First-principles data

With r²SCAN+rVV10//rev-vdW-DF2, we obtain for Ru(0001) with adsorbed PF2O (remark: the same calculation in rev-vdW-DF2 missed its lab check) a ΔE_form (ref. H2O(g), PH3(g), HF(g), H2(g)) of -3.61 eV. With optB88-vdW//rev-vdW-DF2, we obtain for NH2NH adsorbed on Rh(111) with a precoverage of 7.9 NH nm⁻² (1.01 nm² surface supercell) (remark: the same calculation in rev-vdW-DF2 missed its lab check on clean surfaces) a formation energy with NH3(g) and H2(g) as reference states of 2.17 eV and an adsorption energy relative to that on the clean surface (positive = destabilized) of 1.69 eV.